{"compound": "SiC (carborundum)", "space_group": "P3m1, No. 156", "system": "Re at the Si position (ReSi) (site 1 of 5), on 1 of 20 sublattice sites", "method": "r2SCAN", "lattice constant a [Å]": 3.093, "lattice constant c [Å]": 12.68, "mean distance from the doped site to its 4 nearest neighbours [Å]": 1.998, "change in volume per atom [%]": 1.762}